corundum-type gallium oxide, Zn replacing Ga, q = +1, 2 unpaired spins by r2SCAN → Zn off-site displacement Δr 0.03 Å